Simulation summary

zinc-blende BN, Ti(B) defect, charge -1, spin 1, about Td symmetry, nucleus: B with 4 N at 1.49 to 1.59 Å, 2.61 Å from the atom with the most spin, mean of 12 alike by HSE06 (remark: in a test radical the isotropic part was over 25% off the all-electron value) -> principal ¹¹B hyperfine value (smallest in size) 5.76 MHz, principal ¹¹B hyperfine value (middle in size) 6.08 MHz, principal ¹¹B hyperfine value (largest in size) 9.20 MHz, core-polarization part of the isotropic ¹¹B hyperfine coupling -0.28 MHz